[DD-PBE0 on HSE06 geometries] 4H-SiC (P63mc), Ga on Si's site next to interstitial H, 4H polytype, charge -1, spin 1/2, on the quasi-cubic site of Si, about Cs symmetry, nucleus: Si with 4 C at 1.85 to 1.90 Å, 3.9 Å from the atom with the most spin, mean of 2 alike (remark: this charge is never the stable one): net unpaired spin inside the atomic Voronoi polyhedron = 0.019 electrons
[r2SCAN on HSE06 geometries] HfZrO4 (Pc), La on Zr's site next to Ta on Hf's site, polar orthorhombic phase, Hf and Zr in alternate (001) planes, charge +1, spin 1/2, about C1 symmetry, nucleus: Ta with 7 O at 1.93 to 2.24 Å, part of the defect, 5.12 Å from the atom with the most spin (remark: a lower, rearranged state exists): net unpaired spin inside the atomic Voronoi polyhedron = 0.000 electrons
[DD-PBE0 on HSE06 geometries] hafnia (#29), F on the O site neighboring Mg on the Hf site, charge 0, spin 1/2, on the O site with 3 Hf at a mean 2.10 Å, about C1 symmetry, nucleus: Hf with 7 O at 2.02 to 2.27 Å, 2.27 Å from the atom with the most spin (remark: this charge is never the stable one; the electron may be partly the host's own): net unpaired spin inside the atomic Voronoi polyhedron = -0.011 electrons
[PBEsol on HSE06 geometries] monoclinic zirconium dioxide, Nb on the Zr site neighboring a vacancy on the O sublattice, charge 0, spin 1/2, on the O site with 4 Zr at a mean 2.21 Å, about C1 symmetry, nucleus: Zr with 6 O at 2.04 to 2.25 Å, 3.46 Å from the atom with the most spin: net unpaired spin inside the atomic Voronoi polyhedron = 0.019 electrons